Simulation summary

1. Ba2Sr2SnS5 in P1, triclinic, P1 order with 44% unlike pairs: HSE06 (remark: doubtful: it includes the strain energy of another functional's geometry) energy relative to the Cm order -15.73 meV/atom
2. LiCu2TaSeS3 in C2: AM05 (remark: doubtful: it includes the strain energy of another functional's geometry) energy relative to the Cm order 1.038 meV/atom
3. ordered Hf0.25Zr0.75Si2 in Cm, monoclinic, Imm2 order: HSE06 (remark: doubtful: it includes the strain energy of another functional's geometry) energy relative to the Cm order 0.018 meV/atom
4. Cu3AsSeS3 in Amm2, orthorhombic: HSE06 (remark: doubtful: it includes the strain energy of another functional's geometry) energy relative to the Cm order 2.407 meV/atom
5. Ag2CdGeS3Te in Pm: optB88-vdW (remark: doubtful: it includes the strain energy of another functional's geometry) energy relative to the Cm order 5.572 meV/atom